First-principles data

Crystal, Symmetry, Case, Method, Remark, Result
NbBe₄(112), "I4/mmm, tetragonal", -, DFT (r2SCAN), -, surface energy 2.93 J/m²
Hf₁₅Ti₁₆NiAl₁₆, "P-3m1, trigonal", non-spin-polarized, DFT (r2SCAN), -, density 7.62 g/cm³; cohesive energy 5.17 eV/atom; states at Fermi level 0.851 per eV per atom
Co₄Ni₃, "I4/mmm, tetragonal", -, DFT (r2SCAN), -, shear modulus 99 GPa; Young's modulus 259 GPa
ScB₃O₆, "C2, monoclinic", -, DFT (r2SCAN), -, volume 11.5 Å³ per atom
Bi₃AsTe₆, "R3m, rhombohedral", -, rev-vdW-DF2, -, calculated band gap 0.17 eV
Ba₂TiSe₄, "P2₁/m, monoclinic", -, G0W0@r2SCAN, -, "calculated excess of the least direct gap over the band gap by G0W0, before the exciton 0.00 eV"
LiTaO₂, "P6₃/mmc, hexagonal", F interstitial, DFT (r2SCAN), may include the filling of a band, binding energy of one added F atom -0.06 eV
Hf₂MoTl, "P4/mmm, tetragonal", -, DFT-PBEsol, -, volume 19.7 Å³ per atom